Compound; Case; Method; Remark; Result
a-GaZnO (Ga:Zn = 2:1); "Ga atom (bonded to 4 O; 3.51 Å from the defect) at interstitial H (charge -1; as a hydroxyl; nearest metals Zn at 2.3 Å, Ga at 2.5 Å, Ga at 3.1 Å, Zn at 3.4 Å and Ga at 3.4 Å)"; LAK on r²SCAN geometries; "such values missed their lab check; a learned potential made the glass; metals trap two of the electrons"; ⁷¹Ga QCC (C_Q) 16.7 MHz
a-InGaO (In:Ga = 1:2); "Ga atom (bonded to 5 O; 3.88 Å from the defect) at an O vacancy (charge +2; the missing O was bonded to 1 In and 2 Ga; nearest metals Ga at 1.7 Å, Ga at 2.0 Å, In at 2.5 Å, Ga at 3.0 Å and Ga at 3.0 Å)"; LAK on r²SCAN geometries; "such values missed their lab check; a learned potential made the glass"; ⁷¹Ga QCC (C_Q) -10.4 MHz
amorphous oxide with a metal composition of In:Ga:Zn = 3:2:1; "Ga atom (bonded to 4 O; 2.36 Å from the defect) at interstitial H (charge -1; as a hydroxyl; nearest metals Ga at 2.4 Å, In at 2.5 Å, In at 2.8 Å, In at 3.0 Å and In at 3.6 Å)"; r2SCAN; "such values missed their lab check; a learned potential made the glass; it may ionize in a larger cell; metals trap two of the electrons, and in HSE06 such forms are almost never as stable as charge +1"; "⁷¹Ga QCC (C_Q) -19.5 MHz; η_Q 0.69"
amorphous oxide with a metal composition of In:Ga:Zn = 2:3:1; "Ga atom (bonded to 4 O; 3.66 Å from the defect) at an O vacancy with one H 2.1 Å away (charge -1; as H on metal; the missing O was bonded to 1 In and 2 Ga; the metals nearest to the vacant site are Ga at 1.6 Å, Ga at 1.6 Å, In at 2.3 Å, Ga at 3.5 Å and Ga at 3.8 Å)"; r2SCAN; "such values missed their lab check; a learned potential made the glass; metals trap two of the electrons, and in HSE06 such forms are almost never as stable as charge +1"; "⁷¹Ga QCC (C_Q) 16.3 MHz; η_Q 0.47"
amorphous In-Ga-Zn oxide (In:Ga:Zn = 1:4:1); Ga atom (bonded to 4 O at 1.79 to 1.89 Å), defect-free, quenched sample 5; r²SCAN with semicore states; "such values missed their lab check; a learned potential made the glass"; ⁷¹Ga QCC (C_Q) 17.1 MHz
amorphous oxide with a metal composition of In:Ga:Zn = 2:1:1; "Ga atom (bonded to 4 O; to 5 O without the defect; 2.27 Å from the defect) at an O vacancy (charge +2; the missing O was bonded to 1 In, 2 Ga and 1 Zn; nearest metals Ga at 2.1 Å, Ga at 2.3 Å, In at 2.7 Å, Ga at 3.0 Å and Zn at 3.0 Å)"; r2SCAN; "such values missed their lab check; a learned potential made the glass; includes a lasting rearrangement of the glass"; "⁷¹Ga QCC (C_Q) 26.1 MHz; η_Q 0.23"
amorphous oxide with a metal composition of In:Ga:Zn = 1:2:1; "Ga atom (bonded to 5 O; 3.12 Å from the defect) at interstitial H (charge +1; as a hydroxyl; nearest metals Ga at 2.4 Å, Ga at 2.4 Å, Zn at 2.6 Å, Zn at 2.7 Å and In at 2.8 Å)"; LAK on r²SCAN geometries; "such values missed their lab check; a learned potential made the glass; the sign means little, as η is near 1"; ⁷¹Ga QCC (C_Q) 9.1 MHz
amorphous Ga2O3; "Ga atom (neighbours O at 1.90, 1.90, 1.93, 2.01 and 2.03 Å; nearest metal Ga at 2.86 Å; 3.57 Å from the defect) at an O vacancy (charge +2; the missing O was bonded to 3 Ga; nearest metals Ga at 1.4 Å, Ga at 2.0 Å, Ga at 2.3 Å, Ga at 2.7 Å and Ga at 3.3 Å)"; r2SCAN; "such values missed their lab check; a learned potential made the glass"; "⁷¹Ga QCC (C_Q) -17.8 MHz; η_Q 0.89"
a-GaZnO (Ga:Zn = 1:1); "Ga atom (bonded to 4 O; 2.52 Å from the defect) at an O vacancy (charge +2; the missing O was bonded to 3 Ga; nearest metals Ga at 1.8 Å, Ga at 2.2 Å, Ga at 2.5 Å, Zn at 2.9 Å and Zn at 3.8 Å)"; r2SCAN; "such values missed their lab check; a learned potential made the glass; includes a lasting rearrangement of the glass; the sign means little, as η is near 1"; "⁷¹Ga QCC (C_Q) 31.1 MHz; η_Q 0.92"
amorphous InGaZnO4; "Ga atom (bonded to 4 O; to 5 O without the defect; 2.15 Å from the defect) at an O vacancy with one H 2.3 Å away (charge -1; as H on metal; the missing O was bonded to 3 In and 1 Ga; the metals nearest to the vacant site are In at 1.9 Å, In at 1.9 Å, Ga at 2.1 Å, In at 2.6 Å and Ga at 3.6 Å)"; LAK on r²SCAN geometries; "such values missed their lab check; a learned potential made the glass; it may ionize in a larger cell; metals trap two of the electrons, and in HSE06 such forms are almost never as stable as charge +1"; ⁷¹Ga QCC (C_Q) 20.7 MHz
a-GaZnO (Ga:Zn = 5:1); Ga atom (bonded to 4 O at 1.81 to 1.86 Å) (the 3rd highest in coupling of 3 such), undefected host, quenched structure no. 8; LAK on r²SCAN geometries; "such values missed their lab check; a learned potential made the glass"; ⁷¹Ga QCC (C_Q) -9.5 MHz
a-InGaO (In:Ga = 1:5); "Ga atom (with a share of the trapped electrons; neighbours O at 1.89, 2.00 and 2.04 Å; nearest metal Ga at 2.83 Å; 1.51 Å from the defect) at an O vacancy (charge 0; the missing O was bonded to 4 Ga; nearest metals Ga at 1.5 Å, Ga at 2.0 Å, Ga at 2.3 Å, Ga at 2.4 Å and Ga at 3.3 Å)"; LAK on r²SCAN geometries; "such values missed their lab check; a learned potential made the glass"; "⁷¹Ga QCC (C_Q) 27.5 MHz; η_Q 0.79"